Simulation summary

Q: What does ωB97M-V/C-PCM//B3LYP-D4 give for HF2⁻-mediated Si–O bond scission in the SiO2 model cluster SiF3-OSiH3 in water (1 more explicit water molecule(s), etchant 1 M, non-lowest associative channel) (remark: this method missed its lab check; rough, as a constrained structure stands in for a saddle; with so few waters the barrier may be far off)?
A: The Gibbs energy barrier at 25 °C (largest rise from the reactants or any minimum reached first) is 49.2 kJ/mol.

Task: estimate the r²SCAN-D4/SMD//B3LYP-D4 result for the Si–Ge oxidation reaction between HO2⁻ and the Si(OH)3–Ge(GeH3)3 molecular cluster model of SiGe in aqueous solution (reactants plus 3 explicit H2O, etchant conc. 1 M, multistep oxidative route) (remark: this method missed its lab check; a structure keeps a stray imaginary mode; ωB97M-V's barriers for Ge and SiGe are far above those from measured etch rates).
Answer: Gibbs energy barrier at 25 °C (largest rise from the reactants or any minimum reached first) 36.5 kJ/mol and log10 of the Eyring rate per bond in s⁻¹ (25 °C, 1 mol/L of etchant) 6.4